Simulation summary

1. (11-20)-oriented Sn3CuAu2 surface (#182), slab thickness = 3.7 Å: HISS density of electronic states g(E) within roughly 0.2 eV on either side of the Fermi level 0.347 states/eV per atom
2. Sc2AgSi2 (P4/mbm), Er substituting for Sc, 1 in 12: r2SCAN meta-GGA density of electronic states g(E) within roughly 0.4 eV on either side of the Fermi level 0.488 states/eV per atom, near-EF spin polarization -9.87 %, net spin magnetic moment per cell 3.038 Bohr magnetons, largest atomic spin magnetic moment 2.940 Bohr magnetons
3. Hf2S3Se (Pm), sheet, 2 layers: HISS+SOC ionization energy 6.9 eV
4. CoMoTiHf (#216), neutral hafnium-on-cobalt antisite defect (Hf_Co), 32-atom host supercell, chemical potentials taken from the elemental phases: PET-OMat-S (machine-learned potential) E_f 1.4 eV
5. CaF2-type cobalt disilicide, titanium substituting for cobalt (Ti_Co), substitution level 1/8: DFT-LDA density of electronic states g(E) within roughly 0.4 eV on either side of the Fermi level 0.308 states/eV per atom
6. Sn4Ge2STe5 (#156), chlorine substituting for tellurium (Cl_Te) (site 5 of 5), substitution level 1/20: DFT-LDA substitutional energy -0.3 eV
7. Ga2IrZr (#63), molybdenum substituting for zirconium (Mo_Zr), substitution level 1/8: r²SCAN+SOC density of electronic states g(E) within roughly 0.4 eV on either side of the Fermi level 0.367 states/eV per atom
8. Ra2MgF6 (I4/mmm): DD-RSH-CAM theoretical width of the largest electronic gap close to EF 11.96 eV, theoretical HOMO-LUMO gap 11.96 eV
9. AlSnO3 (P-31m), Cd substituting for Al, 1 in 6: r²SCAN+D3(BJ) net spin magnetic moment per cell 1 Bohr magnetons, largest atomic spin magnetic moment 0.135 Bohr magnetons
10. RuCoYGe2 (#119): DFT (PBEsol) K0 147 GPa
11. (100)-oriented ordered InGaS1.5Se1.5 surface (#5), slab thickness = 4.8 Å: r2SCAN meta-GGA electron affinity χ 5.1 eV
12. Sn2Si6C7Ge (#8), nitrogen substituting for carbon (N_C) (site 2 of 7), substitution level 1/14: PET-MAD-S 1.6 (machine-learned potential) (remark: doubtful: the cell isn't fully relaxed) substitutional energy -0.8 eV
13. Al3CuNi (#160), neutral aluminum vacancy (V_Al) (next to 6 Al, 3 Cu and 3 Ni), 35-atom host supercell, chemical potentials taken from the elemental phases: PET-OMat-S (machine-learned potential) E_f 1.5 eV
14. Pt3Ag7 (Pmm2), (110) surface, 4.6 Å film: HSE12s work function φ 4.9 eV
15. ordered Sr1.5Ca0.5Cd2P3 (#8): HSE06 hybrid DFT avg. distance from Sr to its 11 NNs 3.315 angstrom, avg. distance from Ca to its 11 NNs 3.276 angstrom
16. Al3Ga2PdMg3 (#157), neutral aluminum vacancy (V_Al), 27-atom supercell: HSE12 density of electronic states g(E) within roughly 0.4 eV on either side of the Fermi level 0.270 states/eV per atom
17. (110)-oriented ordered NbW0.5Mo0.5 surface (#225), slab thickness = 6.8 Å: DFT (PBEsol) density of electronic states g(E) within roughly 0.2 eV on either side of the Fermi level 1.090 states/eV per atom
18. K2SiP2 (#72): DFT (PBEsol) theoretical band-gap energy 1.1 eV
19. (11-20)-oriented ScMgS2 surface (#166), slab thickness = 9.0 Å: mBEEF density of electronic states g(E) within roughly 0.2 eV on either side of the Fermi level 0.563 states/eV per atom
20. (010)-oriented ordered Mg0.5Zn0.5Se0.75Te0.25 surface (#8), slab thickness = 6.3 Å: r2SCAN meta-GGA ionization energy 6.0 eV
21. Cs2As3 (#69), silicon substituting for arsenic (Si_As) (site 2 of 2), substitution level 1/18: DFT-LDA (remark: doubtful: the moment doesn't fit the electron count, so bands are partly filled on this k-mesh) net spin magnetic moment per cell 0.576 Bohr magnetons, largest atomic spin magnetic moment 0.197 Bohr magnetons
22. Hf5Fe2Au (I4/mcm), neutral Au vacancy, 32-atom cell: LAK density of electronic states g(E) within roughly 0.4 eV on either side of the Fermi level 0.778 states/eV per atom
23. RhNb4Ti4 (#139): r²SCAN+D3(BJ) density of electronic states g(E) within roughly 0.2 eV on either side of the Fermi level 1.390 states/eV per atom
24. YFePdSi2 (I-4m2), (100) surface, 7.9 Å film: DFT (PBEsol) ⟨dNN⟩ 2.438 angstrom, film thickness (nucleus to nucleus) 6.173 angstrom, shortest interatomic distance 2.273 angstrom